Within r2SCAN, zirconium niobium molybdenum nitride (Zr2Nb2MoN6) in Cmcm, No. 63 (temperature: 300) is found to have a lattice thermal conductivity along the most conductive direction at room temperature (BTE, r2SCAN) of 27.91 W/(m K), an isotope-pure κ_ph at room temperature, averaged over directions (BTE, r2SCAN) of 29.63 W/(m K), a four-phonon contribution to the total scattering rate of heat-carrying phonons at room temperature (BTE, r2SCAN) of 3.6 %, a phonon MFP at 50% of cumulative κ_L at room temperature from the Boltzmann transport equation with r2SCAN of 79.2 nm, an aa component of the lattice thermal conductivity tensor at room temperature (BTE with r2SCAN force constants) of 26.55 W/(m K) and a b-axis κ_l at room temperature obtained by solving the BTE with the r²SCAN functional of 27.91 W/(m K).
PbNd3Hf3SbO14 in P3121 was studied in r2SCAN, where its D_calc equals 8.26 g cm⁻³ and its energy above the lowest-energy combination of other phases equals -6 meV/atom.
The (101) surface of Li2Ti3Pd2AuIn3 in I-4m2 was studied in r2SCAN (remark: may be polar), where its surface energy γ equals 1.56 J m⁻².
C20H56Br in C2 (wavelength: 633, thickness: 10) was studied in r2SCAN, where its smallest principal value of ħω_p equals 0.00 eV, its second-largest principal plasma energy ħω_p as a fraction of the largest equals 0.55, its width of the transparency window above the lowest plasmon equals 7.80 eV, its optical reflectivity at a wavelength of 633 nm equals 18 %, its Q_LSP (−ε′/ε″) at 633 nm equals 0.00 and its L* value equals 36.
copper thiophosphate in I-42m, No. 121 was studied in r2SCAN, where its E_form equals -0.36 eV per atom.
Within r2SCAN, La2Rh2O7 in Fd-3m is found to have a bulk modulus B of 189 GPa.
rhenium aluminum boride (Re2AlB2) in Cmmm, No. 65 was studied in r²SCAN+rVV10, where its bulk modulus B equals 310 GPa.
Sc3AsSe3 in I4132 was studied in HSE06, where its computed E_g (direct) equals 0.55 eV.